Calculated properties

Compound, Space group, Case, Theory, Remark, "Formation energy relative to the most stable Ir site in the extreme Co-rich limit, where a native defect has zero formation energy [eV]", "Formation energy relative to the most stable Ir site in the extreme Si-rich limit, where a native defect has zero formation energy [eV]", "Formation energy relative to the most stable Ir site, at the midpoint of the chemical potential range [eV]"
cubic CoSi2 (cobalt disilicide), "Fm-3m, no. 225", "added Ir atom, having taken the site of one Co, which it pushed off", DFT-r2SCAN, not checked against measurements, 0.08, 1.02, 0.55